Computed values

Li₅B₃C₁₁F₂ (space group P3) (start: r²SCAN, carriers: electrons) was studied in G0W0@r2SCAN, with spin-orbit coupling where it matters, at 300 K, where its density-of-states mass of the electrons by G0W0 equals 0.93 mₑ. Within G0W0@r2SCAN, with spin-orbit coupling where it matters, at 300 K, YWB₄ (space group Pbam) (start: r²SCAN, carriers: electrons) is found to have a density-of-states mass of the electrons by G0W0 of 1.53 mₑ. Within G0W0@r2SCAN, with spin-orbit coupling where it matters, at 300 K, ZnInGaGeAs4 (space group Pc) is found to have a density-of-states mass of the electrons by G0W0 of 0.05 mₑ. TlYTe4 (space group P4/nbm) (start: r²SCAN, carriers: electrons) was studied in G0W0@r2SCAN, with spin-orbit coupling where it matters, at 300 K, where its density-of-states mass of the electrons by G0W0 equals 1.08 mₑ. Na₄CdP₂ (space group R3̄m) was studied in G0W0@r2SCAN, with spin-orbit coupling where it matters, at 300 K, where its density-of-states mass of the electrons by G0W0 equals 0.22 mₑ. Within G0W0@r2SCAN, with spin-orbit coupling where it matters, at 300 K, ScAlCO (space group P3m1) (start: r²SCAN, carriers: electrons) is found to have a density-of-states mass of the electrons by G0W0 of 2.02 mₑ. WTeI (space group F4̄3m) (start: r²SCAN, carriers: electrons) was studied in G0W0@r2SCAN, with spin-orbit coupling where it matters, at 300 K, where its density-of-states mass of the electrons by G0W0 equals 3.67 mₑ. WTeSe (space group P3̄m1) was studied in G0W0@r2SCAN, with spin-orbit coupling where it matters, at 300 K, where its density-of-states mass of the electrons by G0W0 equals 1.75 mₑ. Within G0W0@r2SCAN, with spin-orbit coupling where it matters, at 300 K, PdGeS (space group P2₁3) (start: r²SCAN, carriers: electrons) is found to have a density-of-states mass of the electrons by G0W0 of 3.23 mₑ. Within G0W0@r2SCAN, with spin-orbit coupling where it matters, at 300 K, HgTiO₃ (space group R3̄) is found to have a density-of-states mass of the electrons by G0W0 of 0.78 mₑ. Within G0W0@r2SCAN, with spin-orbit coupling where it matters, at 300 K, cubic perovskite KTaO₃ is found to have a density-of-states mass of the electrons by G0W0 of 0.76 mₑ. TlBa₂NbO₆ (space group Fm3̄m) was studied in G0W0@r2SCAN, with spin-orbit coupling where it matters, at 300 K, where its density-of-states mass of the electrons by G0W0 equals 0.66 mₑ. LaTa₃O₉ (space group Pmmm) (start: r²SCAN, carriers: electrons) was studied in G0W0@r2SCAN, with spin-orbit coupling where it matters, at 300 K, where its density-of-states mass of the electrons by G0W0 equals 1.27 mₑ. ZnIn2Ga2As4Te (space group R3m) was studied in G0W0@r2SCAN, with spin-orbit coupling where it matters, at 300 K, where its density-of-states mass of the electrons by G0W0 equals 0.04 mₑ. PtS₂ (space group P6₃mc) was studied in G0W0@r2SCAN, with spin-orbit coupling where it matters, at 300 K, where its density-of-states mass of the electrons by G0W0 equals 1.28 mₑ.